When an O atom (neighbours In at 2.11 Å (which has 5 O), In at 2.16 Å (6 O), In at 2.31 Å (6 O), In at 2.36 Å (6 O)) in In-Zn-O in the amorphous phase (In:Zn at. ratio 5:1) (defect-free, melt-quenched sample 3, broadened by 1 eV, energy scale aligned to the experimental peak of ZnO) is calculated with LAK with a full core hole on r2SCAN geometries (remark: not checked against measurements; a learned potential made the glass), the cross section at the 1st of 3 maxima in the O K-edge NEXAFS spectrum is 0.95 Mb, the cross section at the 2nd of 3 maxima in the O K-edge NEXAFS is 0.76 Mb and the photoabsorption cross-section σ at the 3rd of 3 O K-edge peaks is 0.33 Mb. When gaseous ZrH(vinyl)3 (name: hydridotrivinylzirconium) is calculated with CCSD(T)//ωB97X-D3(BJ) (remark: not checked against measurements), the vertical ionisation energy (VIE) is 9.13 eV, the adiabatic ionization energy (rearranged cation) is 5.99 eV, the AEA with rearrangement upon electron attachment is 0.45 eV and the VDE (rearranged anion) is 0.78 eV. When a C atom (bonded to 3 H and Si; one of 3 alike) of intact adsorbed SiMe3(NMe2) on clean GaN(10$\bar{1}$0) surface (surface coverage 1.01 nm⁻²) is calculated with PBEsol ΔSCF on r2SCAN+rVV10 geometries (remark: not checked against measurements; at best metastable, as a reacted form is lower), the shift in carbon 1s binding energy from its value for C bonded to 3 H and one Si in N,N-dimethyltrimethylsilylamine vapour is -0.39 eV. We ran harmonic transition-state theory on rev-vdW-DF2 on the H$_{2}$O* → OH* + H* step on the (10$\bar{1}$5) facet of Ru precovered with 1.2 DMPD per nm² (1.69 nm² cell, dmpd: 2,4-dimethylpentadienyl) (remark: this method missed its lab check on clean surfaces' barriers) and found that its log10 of the forward rate constant in s⁻¹ at 200 °C is 8.3, its log10 of the forward rate constant in s⁻¹ at 300 °C is 9.0, its log10 of the forward rate constant in s⁻¹ at 400 °C is 9.6 and its log₁₀(k_−1/s⁻¹), reverse step, per site with θ = 1 for each reacting adsorbate, T = 300 °C is 2.0. When an In atom (bonded to 5 O; 3.73 Å from the defect) at an O vacancy holding two H (charge +2; as one H on metal and a hydroxyl; the missing O was bonded to 4 Zn; nearest metals Zn at 1.9 Å, Zn at 1.9 Å, Zn at 2.0 Å, Zn at 2.0 Å and Ga at 3.6 Å) in amorphous oxide with a metal composition of In:Ga:Zn = 5:1:6 is calculated with HSE06 on r2SCAN geometries (remark: such values missed their lab check, which had only other elements; a learned potential made the glass), the ¹¹⁵In quadrupole coupling C_Q (eQV_zz/h) is -272 MHz. We ran r2SCAN+rVV10 on r2SCAN geometries on cleavage on the (0001) plane of IrAl3 (P63/mmc) (Na3As-type structure, cut between atomic planes 1.24 Å apart, with Al outermost on both sides) (remark: not checked against measurements; r2SCAN probably overstates the clean faces' magnetism) and found that its rigid W$_{sep}$ (both faces together, unrelaxed) is 3.60 J m-2 and its maximum traction under rigid separation (estimated at the r2SCAN peak-traction opening) is 24.8 GPa. We ran r2SCAN on HSE06 geometries on a nearest-neighbor Mg$_{\mathrm{Ga}}$–Va$_{\mathrm{P}}$ pair in 3C-gallium phosphide (defect charge +1, electron spin 1/2, point symmetry close to C_3v) (remark: this charge is never the stable one) and found that its combined contribution of all gallium atoms to the net spin magnetisation is 0.62 electrons, its combined contribution of all magnesium atoms to the net spin magnetisation is 0.13 electrons and its combined contribution of all phosphorus atoms to the net spin magnetisation is 0.25 electrons. We ran DFT-r2SCAN on bulk GaSb (F-43m) in which 1.56% of the antimony sites are occupied by tellurium (impurity density 2.7×10²⁰ cm⁻³) (periodically repeated neutral impurity, at the pure host's r2SCAN+rVV10 lattice constants, SOC not included) (remark: not checked against measurements) and found that its carrier group velocity at the Fermi surface divided by that of the pristine host band, corrected for the array's zone folding is 0.97, its Bloch spectral weight of the unfolded band at the Fermi level E$_{F}$ is 98 %, its fraction of the band's weight on tellurium at the Fermi surface is 2.7 % and its host band weight on the substitution site before doping (at the Fermi surface) is 0.8 %. We ran DFT-r2SCAN on Zr on Ga's site in GaAl3P4 (P-43m) (an ordered alloy) and found that its Bader charge on Zr for defect charge state q = +1 is 1.91 e. When the oxidative addition RuH$_{2}$(PF$_{3}$)$_{3}$(g) + Si$_{2}$H$_{6}$(g) → RuH$_{2}$(SiH$_{3}$)$_{2}$(PF$_{3}$)$_{3}$(g) is calculated with PBE0-D3(BJ)//ωB97X-D3(BJ) (remark: the same calculation in ωB97M-V missed its lab check on activation energies), the enthalpic barrier at 298 K from infinitely separated reactants along the singlet reaction path is -25.3 kJ/mol. We ran DFT-PBEsol on the (243) surface of TiN (Fm-3m) (unreconstructed, vicinal to Ti-ended (111), lowest-energy edge termination in PBEsol at midway chemical potentials, whose least coordinated atom is Ti with 3 neighbours, with 1 more N atom per period than the crystal and its terraces would have) (remark: not checked against measurements) and found that its surface energy (chemical potentials midway between the pure elements' limits) is 3.43 J m-2. We ran DFT-r2SCAN on Zr on Hf's site next to interstitial N in monoclinic HfO2 (P21/c) (charge +3) and found that its Bader charge of one O atom 2.0 Å from the defect center is -1.27 e, its O Bader charge Q$_{B}$ (single atom, 2.1 Å from defect centre, 3rd highest value among 3 types there) is -1.27 e, its net Bader charge on a single O atom 2.1 Å from the defect centre, 2nd highest in value among 3 inequivalent sites there is -0.88 e, its Bader atomic charge of a single oxygen atom located 2.1 Å from the centre of the defect, ranked highest by value of 3 types at that distance is -0.82 e, its O QTAIM charge (single atom, 2.2 Å from the defect centre, lower-valued of 2 site types there) is -1.33 e and its net Bader charge of one oxygen atom located 2.2 Å from the center of the defect, for the higher-valued of 2 kinds of site there is -0.88 e. We ran rev-vdW-DF2 on a single Mg_Si defect 5.3 Å beneath the Si-terminated ZrSi$_{2}$(021) surface (axes c < a < b) and found that its height of Mg relative to the top atomic plane of the clean surface is -5.29 Å, its Mg displacement from the ideal lattice site is 0.05 Å, its distance between Mg and the closest Si atom is 2.68 Å, its distance between Mg and the closest Zr atom is 2.91 Å, its q$_{Bader}$(Mg) is 1.38 e and its maximum host-atom displacement Δr$_{max}$ is 0.17 Å. We ran PBE0-D3(BJ)//ωB97X-D3(BJ) on the initial complex formed by InCl$_{3}$ and Si$_{2}$Cl$_{6}$ en route to In(SiCl$_{3}$)Cl$_{2}$ and SiCl$_{4}$ via gas-phase silylation (calculated as a singlet) (remark: not checked against measurements) and found that its H − H(separated reactants) at 298 K is -27.2 kJ/mol. When gaseous AlMe(SiMe3) (name: methyl(trimethylsilyl)aluminium) is calculated with binary-encounter-Bethe (BEB) theory on G0W0 levels//ωB97X-D3(BJ) (remark: this method missed its lab check), the total electron-impact ionization cross section at the peak is 21.0 Å². We ran DFT-r2SCAN on a gallium dangling bond back-bonded to three nitrogen atoms near the interface of HfO$_{2}$ with the (0001) surface of GaN (0.7 Å into the GaN from interface 1, the Ga face, (0001), of GaN against HfO2, total charge 0, reaction: Ga-H + H′2 → Ga-H′ + HH′) (remark: one path at one site in one model; not checked against measurements) and found that its activation energy of the forward reaction is 1.51 eV, its reverse activation energy is 1.51 eV and its E$_{FS}$ − E$_{IS}$ is 0.00 eV.